compound & space group & theory & result \\
\hline
Heusler Co2ZrSn & Fm-3m & r2SCAN & cobalt 3d density of states at the Fermi energy per eV per cobalt atom 0.14; zirconium 4d density of states at the Fermi energy per eV per zirconium atom 0.29; tin 5s density of states at the Fermi energy per eV per tin atom 0.006; tin 5p density of states at the Fermi energy per eV per tin atom 0.10 \\
AlCu2InRh2Zr2 & #115 & r2SCAN & zirconium 4d density of states at the Fermi energy per eV per zirconium atom 1.13; rhodium 4d density of states at the Fermi energy per eV per rhodium atom 0.51; copper 3d density of states at the Fermi energy per eV per copper atom 0.25; indium 5s density of states at the Fermi energy per eV per indium atom 0.024; indium 5p density of states at the Fermi energy per eV per indium atom 0.46; aluminum 3p density of states at the Fermi energy per eV per aluminum atom 0.49 \\